First-principles data

1. B₃Ir₂ (P6₃/mmc, hexagonal), (10-10) facet, 5.4 Å film: PET-OMat-S (machine-learned potential) surface energy 1.55 J/m2
2. Se₃TaTl (Pnma, orthorhombic), (001) facet, 7.4 Å film: PET-OMAD-S (machine-learned potential) surface energy 0.11 J/m2
3. AlF₆Fr₂Tl (Fm-3m, cubic), (110) facet, 6.4 Å film: HISS (remark: doubtful: it includes the strain energy of another functional's geometry) surface energy 0.20 J/m2
4. I₅In₄Tl (Immm, orthorhombic), (100) facet, 4.8 Å film: MACE-MPA-0 (machine-learned potential) surface energy 0.06 J/m2
5. YScIr (P-62m), (10-10) surface, 12.2 Å film: r2SCAN surface energy 1.18 J/m2
6. IrPd₂Sn₄ (R-3m, rhombohedral), (11-20) facet, 10.5 Å film: r²SCAN+SOC (remark: doubtful: it includes the strain energy of another functional's geometry) surface energy 1.04 J/m2
7. PPt₆Y₂ (R-3m, rhombohedral), (0001) facet, 17.0 Å film: HSE03 (remark: doubtful: it includes the strain energy of another functional's geometry) surface energy 0.98 J/m2
8. strontium orthosilicate (P2₁/m, monoclinic), (010) facet, 14.2 Å film: SCAN+rVV10 (remark: doubtful: it includes the strain energy of another functional's geometry) surface energy 0.85 J/m2
9. lutetium pyrosilicate (P2₁/c, monoclinic), (010) facet, 10.6 Å film: r2SCAN surface energy 1.22 J/m2
10. Co₅Ir₄ (I4/mmm, tetragonal), (110) facet, 11.0 Å film: HISS (remark: doubtful: it includes the strain energy of another functional's geometry) surface energy 1.45 J/m2
11. Na₂PtS₂ (Immm, orthorhombic), (010) facet, 16.5 Å film: HSE06 (remark: doubtful: it includes the strain energy of another functional's geometry) surface energy 0.47 J/m2
12. MgY2Te4 (C2/m), (010) surface, 8.5 Å film: LDA (remark: doubtful: it includes the strain energy of another functional's geometry) surface energy 0.61 J/m2
13. IrRuScZr (F-43m, cubic), (110) facet, 11.4 Å film: r2SCAN surface energy 2.20 J/m2
14. AsBa₂HgSb (P2₁/m, monoclinic), (010) facet, 14.1 Å film: PBEsol surface energy 0.61 J/m2
15. NTiZr (C2/m, monoclinic), (001) facet, 9.9 Å film: vdW-DF-C09 (remark: doubtful: it includes the strain energy of another functional's geometry) surface energy 2.23 J/m2
16. potassium hexafluoroplatinate(V) (R-3, rhombohedral), (11-20) facet, 11.2 Å film: N12 (remark: doubtful: it includes the strain energy of another functional's geometry) surface energy 0.02 J/m2
17. Ag₄Al₇ (C2/m, monoclinic), (100) facet, 9.1 Å film: HSE12s (remark: doubtful: it includes the strain energy of another functional's geometry) surface energy 0.85 J/m2
18. MgAs2O6 (P-31m), (11-20) surface, 4.8 Å film: PBEsol surface energy 1.23 J/m2
19. Ga₂OTi₆ (Fm-3m, cubic), (111) facet, 18.5 Å film: r2SCAN surface energy 2.37 J/m2
20. CaGePtSi₂ (I4mm, tetragonal), (100) facet, 12.8 Å film: r²SCAN+SOC surface energy 0.92 J/m2
21. Rh2Zn4GeSi (P-6m2), (11-20) surface, 6.1 Å film: HSE06 (remark: doubtful: it includes the strain energy of another functional's geometry) surface energy 1.38 J/m2
22. AgPd₅Zn₄ (P4/mmm, tetragonal), (110) facet, 8.2 Å film: PBEsol surface energy 1.55 J/m2
23. H₆NiSr (R-3m, rhombohedral), (11-20) facet, 4.7 Å film: MACE-MPA-0+D3(BJ) (machine-learned potential) surface energy 0.79 J/m2
24. AsRhTe (P2₁3, cubic), (001) facet, 12.3 Å film: r2SCAN surface energy 0.92 J/m2